DFT results

1. Zn2Y [Fd-3m]: LDA calculated band gap 0.00 eV